Computed values

When La₄Al₃InSe₈ in Cm is calculated with PBEsol, the E_form is -1.4 eV/atom.
Experiment gives Ba2SiO4 (Pnma) a formation enthalpy of -2287.8 kJ/mol (298 K). We ran LAK on Ba₂SiO₄ in P2₁/m (remark: doubtful: it includes the strain energy of another functional's geometry) and found that its E_form is -3.2 eV/atom.